DFT results

Within MS2, Mn2CoGa in P4/mmm is found to have an atomic volume of 12.5 Å³/atom.